Calculated properties

Formula, System, Method, Remark, Nuclear quadrupole coupling constant C_Q of ¹⁷O [MHz]
melt-quenched amorphous InGaZnO₄ (quench rate 3 K/ps), "O atom (bonded to 2 In and 2 Ga; 3.24 Å from the defect) at an O vacancy (charge +2; the missing O was bonded to 3 In; nearest metals In at 2.2 Å, In at 2.3 Å, In at 2.4 Å, Zn at 2.8 Å and Ga at 3.4 Å)", LAK on r2SCAN geometries, such values missed their lab check; a learned potential made the glass; includes a lasting rearrangement of the glass, -1.86